{"formula": "Hf-Cu-Ga compound Hf2Cu2Ga", "sg": "P4/mbm", "case": "(100) facet, 13.0 Å film", "xc": "HISS", "work function [eV]": 3.49}
{"formula": "Sr3Ca4", "sg": "I4/mmm", "case": "(101) surface, 9.0 Å film", "xc": "DFT-HSE06", "work function [eV]": 2.75}
{"formula": "Eu-Cd-Sn compound EuCdSn", "sg": "P63mc", "case": "(10-10) facet, 8.5 Å film", "xc": "HISS", "work function [eV]": 4.49}
{"formula": "Y-Pt-Au compound Y5PtAu4", "sg": "P4/mmm", "case": "(110) facet, 7.5 Å film", "xc": "vdW-DF3-opt2", "work function [eV]": 3.56}
{"formula": "Sr3YZn4", "sg": "P4/mmm", "case": "(110) surface, 5.3 Å film", "xc": "DFT-PBEsol", "work function [eV]": 2.79}
{"formula": "LuPb2", "sg": "I4/mmm", "case": "(110) surface, 10.9 Å film", "xc": "DFT-HSE06", "work function [eV]": 3.88}
{"formula": "ordered Sn0.5Ge0.5Te", "sg": "Fdd2", "case": "(100) facet, 6.5 Å film", "xc": "DFT (LDA)", "remark": "doubtful", "work function [eV]": 4.80}
{"formula": "Rh-Co compound Rh4Co", "sg": "C2/m", "case": "(001) facet, 5.6 Å film", "xc": "DFT-r2SCAN", "work function [eV]": 4.77}
{"formula": "ordered MoGe0.5Si1.5", "sg": "P4mm", "case": "(110) facet, 9.1 Å film", "xc": "DFT-r2SCAN", "work function [eV]": 4.18}
{"formula": "hafnium zirconium titanium sulfide HfZr2TiS8", "case": "V_{S}^× (site 8 of 8) in a sheet, 36-atom cell", "xc": "DFT-PBEsol", "remark": "doubtful", "work function [eV]": 5.26}
{"formula": "NSZr4", "case": "(110) slab, about 8 Å thick ({100} on the underlying tetragonal axes), with Se for the outermost S", "xc": "HISS+SOC", "work function [eV]": 3.00}
{"formula": "titanium cobalt germanide TiCoGe", "sg": "P63mc", "case": "(10-10) facet, 3.4 Å film", "xc": "DFT-r2SCAN", "work function [eV]": 4.52}